First-principles data

According to GAM, the (110) surface of Sc4AsSe4 (space group I4/m) (12.0 Å film) has a work function of 3.80 eV.
At the r2SCAN meta-GGA level, the (100) surface of CaZrIr2Al (space group I-4m2) (8.4 Å film) shows a work function of 3.58 eV.
According to HSE12s, the (110) surface plane of Fe₄Hf₅Pd (space group P4/mmm, #123) (8.7 Å thick) has a work function of 4.32 eV.
According to r2SCAN meta-GGA, the (100) surface of Nb8Ni (space group I4/mmm) (9.6 Å film) has a work function of 3.64 eV.